Simulation summary

According to DFT (r2SCAN), tetragonal GdMn$_2$Ge$_2$ (#139) has an electrons per atom (filled shells, Ge 4s) of 1.4, a band centre from the Fermi level (filled shells, Ge 4s) of -9.16 eV, an electrons per atom (filled shells, Ge 4p) of 3.3 and a band centre from the Fermi level (filled shells, Ge 4p) of -3.11 eV. According to DFT (r2SCAN), tetragonal CoGa$_5$ (#140) has a states at the Fermi level per eV per atom of its element (Co 3d) of 0.36, a states at the Fermi level per eV per atom of its element (Ga 4s) of 0.060 and a states at the Fermi level per eV per atom of its element (Ga 4p) of 0.19. At the r²SCAN+SOC level, hexagonal Lu$_3$Co$_{11}$B$_4$ (#191) shows a magnetic anisotropy constant of -0.67 MJ/m³, a magnetic anisotropy energy of -0.11 meV per magnetic atom and a spin magnetisation of 0.61 T. At the DFT (r2SCAN) level, tetragonal CeZr$_2$GeO$_8$ (#121) shows a distance to the next conduction band of 0.00 eV, a hole mass of 1.9 m_e, a hole density of states mass of 5.4 m_e, an effective density of valence states at 300 K of 3.2e+20 per cm³ and a distance to the next valence band of 0.25 eV. According to DFT (r2SCAN), monoclinic ordered ScPtGa$_{0.5}$Al$_{1.5}$ (#8) has a bulk modulus of 125 GPa. At the r²SCAN+rVV10 level, monoclinic Rb$_2$Cu$_2$HfSe$_4$ (#12) shows a field gradient Vzz (Rb) of -4.32 ×10²¹ V/m², a field gradient's asymmetry (Rb) of 0.08, a quadrupole coupling size (Rb) of 13.9 MHz, a highest NQR line (Rb) of 6.98 MHz, a field gradient Vzz (Cu) of 1.38 ×10²¹ V/m² and a field gradient's asymmetry (Cu) of 0.85. According to DFT (r2SCAN), hexagonal Hf$_3$B$_2$Bi (#194) has a reflectance (450 nm) of 46 %, a reflectance (550 nm) of 53 %, a reflectance (633 nm) of 58 % and a reflectance (650 nm) of 59 %. At the DFT (r2SCAN) level, Ti3Cu3O (Fd-3m) shows an interband ε2 (3 eV) of 13 and an interband ε2 (5 eV) of 8.6.